| Crystal | Symmetry | System | Theory | Remark | E_form [eV] |
|---|---|---|---|---|---|
| trigonal Ga3Al3AsSb5 | P3m1 | neutral Ga-on-Sb antisite defect (site 1 of 5), pure-element reservoirs, 36-atom supercell | GGA-PBEsol | - | 1.4 |
| rhombohedral Mn12Ge5 | R32 | neutral Ge vacancy (11-fold site), Mn-rich limit, 34-atom supercell | r2SCAN+rVV10 | doubtful: it includes the strain energy of another functional's geometry | 1.1 |
| orthorhombic NbW6Mo5 | Immm | neutral W vacancy (next to 6 Mo and 2 Nb), pure-element reservoirs, 24-atom supercell | r2SCAN+SOC | doubtful: it includes the strain energy of another functional's geometry | 3.4 |
| BaZn3Ga | I4mm | neutral Ga vacancy, 25-atom cell, from the pure elements | PET-MAD-S 1.6 (machine-learned potential) | - | 1.3 |
| monoclinic InGa5Se5S | Cm | neutral Ga vacancy (site 2 of 5), pure-element reservoirs, 36-atom supercell | HSE06+D3(BJ) | doubtful: it includes the strain energy of another functional's geometry | 3.8 |
| cubic CaYRhPd | F-43m | neutral Pd-on-Ca antisite defect, pure-element reservoirs, 32-atom supercell | GGA-PBEsol | - | 0.7 |
| monoclinic Ge3Si13 | C2 | neutral Si vacancy (site 4 of 7), Ge-rich limit, 48-atom supercell | r2SCAN+rVV10 | - | 4.0 |
| orthorhombic CaZn | Cmcm | neutral C at an interstitial site, Zn-rich limit, 24-atom supercell | r²SCAN | - | 1.0 |
| orthorhombic Fe8Pt3Ni | Pmmm | neutral Pt vacancy (next to 10 Fe and 2 Ni), pure-element reservoirs, 48-atom supercell | SevenNet-l3i5 (machine-learned potential) | - | 2.2 |
| Ca3Au4Zn2In2 | P-3m1 | neutral Au interstitial, 33-atom cell, from the pure elements | r²SCAN | - | -0.2 |
| rhombohedral Y8SnSb3Te4 | R-3m | neutral Y vacancy (next to 3 Sb and 3 Te), pure-element reservoirs, 32-atom supercell | HSE | doubtful: it includes the strain energy of another functional's geometry | 2.0 |
| trigonal Cd3Zn3S2Se4 | P3m1 | neutral S vacancy (next to 4 Cd), pure-element reservoirs, 48-atom supercell | HSE | - | 3.0 |
| orthorhombic SrGa2Te4 | Cccm | neutral Te vacancy (site 1 of 2), pure-element reservoirs, 28-atom supercell | r²SCAN | - | 2.1 |
| orthorhombic MgCd3S2Se2 | Amm2 | neutral S vacancy (next to 4 Cd), pure-element reservoirs, 32-atom supercell | r2SCAN+rVV10 | - | 3.0 |
| monoclinic Mg2Cd5STe6 | Cm | neutral Te vacancy (site 1 of 6), pure-element reservoirs, 28-atom supercell | r²SCAN | - | 3.0 |
| orthorhombic GaAl2P2Sb | Imm2 | neutral Al vacancy (next to 4 P), pure-element reservoirs, 30-atom supercell | r2SCAN+D3(BJ) | doubtful: it includes the strain energy of another functional's geometry | 4.7 |